First-principles data

Formula & Space group & System & Functional & Lowest zone-center optical phonon frequency (negative if imaginary) [1/cm] \\
\hline
B2 NiAl & Pm-3m & -2% uniaxial strain along [110] & GGA-PBEsol & 294.7 \\